* aluminum nitride, complex of a vacant nitrogen site and a magnesium atom occupying an aluminum lattice site, charge +1, spin 1/2, about Cs symmetry, nucleus: N with 4 Al at 1.84 to 1.92 Å, 1.84 Å from the atom with the most spin, mean of 2 alike: HSE net p spin on the atom (in its PAW sphere) 0.015 electrons
* beta-gallium oxide (C2/m, monoclinic), complex of a magnesium atom occupying a gallium lattice site and a carbon atom occupying an oxygen lattice site, charge 0, spin 1/2, on the O site with 3 Ga at a mean 1.91 Å and the Ga site with 6 O at a mean 2.00 Å, about C1 symmetry, nucleus: O with 3 Ga at 1.82 to 2.00 Å, 2.74 Å from the atom with the most spin: HSE net p spin on the atom (in its PAW sphere) 0.020 electrons
* gallium nitride, complex of a silicon atom occupying a gallium lattice site and a calcium atom occupying a gallium lattice site, charge +1, spin 1/2, about C1 symmetry, nucleus: N with 3 Ga at 1.96 to 1.98 Å and 1 Ca at 2.26 Å, with the most spin: HSE net p spin on the atom (in its PAW sphere) 0.506 electrons
* alpha-alumina, complex of a calcium atom occupying an aluminum lattice site and a carbon atom occupying an aluminum lattice site, charge +1, spin 1/2, about C1 symmetry, nucleus: O with 2 Al at 1.80 to 1.83 Å and 1 Ca at 2.08 Å, with the most spin: HSE (remark: a lower, rearranged state exists) net p spin on the atom (in its PAW sphere) 0.556 electrons
* h-boron nitride, complex of an interstitial hydrogen atom and a magnesium atom occupying a boron lattice site, at the measured lattice, charge +1, spin 1/2, about C1 symmetry, nucleus: N with 2 B at 1.41 to 1.42 Å and 1 Mg at 1.96 Å, 2.69 Å from the atom with the most spin: HSE net p spin on the atom (in its PAW sphere) 0.159 electrons
* monoclinic ZrO2 (P21/c), Al on Zr's site next to Sc on Zr's site, charge -1, spin 1/2, about C1 symmetry, nucleus: O with 1 Al at 2.05 Å, 1 Zr at 2.31 Å and 1 Sc at 2.37 Å, with the most spin: HSE (remark: this charge is never the stable one) net p spin on the atom (in its PAW sphere) 0.709 electrons
* monoclinic hafnium oxide (P21/c, monoclinic), complex of an interstitial fluorine atom and a barium atom occupying a hafnium lattice site, charge 0, spin 1/2, about C1 symmetry, nucleus: O with 2 Hf at 2.08 to 2.23 Å, 1 O at 2.33 Å and 1 Ba at 2.43 Å, with the most spin: HSE (remark: a lower, rearranged state exists) net p spin on the atom (in its PAW sphere) 0.606 electrons
* C-type yttrium oxide, complex of a native oxygen interstitial and a germanium atom occupying an yttrium lattice site, charge 0, spin 1/2, on the Y site with 6 O at a mean 2.28 Å, about C1 symmetry, nucleus: O with 1 Ge at 1.81 Å and 3 Y at 2.33 to 2.44 Å, 4.92 Å from the atom with the most spin: HSE (remark: this charge is never the stable one) net p spin on the atom (in its PAW sphere) 0.012 electrons
* α-quartz germanium dioxide (P3121, trigonal), complex of a fluorine atom occupying an oxygen lattice site and a fluorine atom occupying an oxygen lattice site, charge +1, spin 1/2, about C1 symmetry, nucleus: O with 3 Ge at 1.82 to 2.08 Å, 2.08 Å from the atom with the most spin: HSE (remark: this charge is never the stable one) net p spin on the atom (in its PAW sphere) 0.062 electrons
* disilicon dinitride oxide (Cmc21, orthorhombic), scandium atom occupying a silicon lattice site, charge 0, spin 1/2, about C1 symmetry, nucleus: N with 3 Si at 1.72 to 1.73 Å, 2.76 Å from the atom with the most spin: HSE net p spin on the atom (in its PAW sphere) 0.029 electrons
* magnesium oxide, platinum atom occupying a magnesium lattice site, charge -1, spin 1/2, about D4h symmetry, nucleus: O with 5 Mg at 1.89 to 2.08 Å, 2.45 Å from the atom with the most spin, mean of 2 alike: HSE net p spin on the atom (in its PAW sphere) -0.011 electrons
* cubic indium oxide, silver atom occupying an indium lattice site, charge +1, spin 1/2, on the In site with 6 O at a mean 2.18 Å, about Ci symmetry, nucleus: O with 3 In at 2.14 to 2.20 Å and 1 Ag at 2.24 Å, 2.24 Å from the atom with the most spin, mean of 2 alike: HSE net p spin on the atom (in its PAW sphere) 0.224 electrons
* IGZO (P2/m, monoclinic), iridium atom occupying a gallium lattice site, Ga and Zn ordered in rows, charge 0, spin 1, about Cs symmetry, nucleus: O with 1 Ga at 1.86 Å, 1 Zn at 1.99 Å and 1 Ir at 2.02 Å, 2.02 Å from the atom with the most spin, mean of 2 alike: HSE net p spin on the atom (in its PAW sphere) 0.074 electrons
* α-quartz silica, complex of a sulfur atom occupying an oxygen lattice site and a carbon atom occupying an oxygen lattice site, charge +1, spin 1/2, about C1 symmetry, nucleus: O with 2 Si at 1.60 to 1.62 Å, 2.73 Å from the atom with the most spin: HSE net p spin on the atom (in its PAW sphere) 0.013 electrons